PBEsol run on polar orthorhombic (Pca21) ZrO2 with Ti on 6.25% of the cation sites, -2% biaxially strained (001) film, disorder represented by a single Zr30Ti2O64 SQS, concerted polarization flip, polar and spacer layers exchanging roles (remark: not checked against measurements) finished: ferroelectric switching barrier = 44.2 meV per formula unit, energy offset of the reversed-polarization state from the starting state, without dopant migration = 0.0 meV per formula unit, half of the polarisation reversal 2P_s along the c-axis = 61.9 μC/cm²
PBEsol run on single Mo adatom on 1.5% biaxially tensile-strained Ta(110) (remark: not checked against measurements) finished: hopping barrier along the easiest diffusion direction = 0.687 eV
r²SCAN-D4//ωB97X-D3(BJ) run on bond scission in a free InCl(NH2) molecule to form InCl and NH2 (remark: not checked against measurements) finished: dissociation energy at 0 K = 0.97 eV
ωB97X-D3(BJ) run on gaseous Co(EtCp)H⁺, triplet, rearranged, cation of: (ethylcyclopentadienyl)hydridocobalt finished: net Hirshfeld charge on the Co atom = 0.49 e, Hirshfeld spin population ρ_spin(Co) = 1.94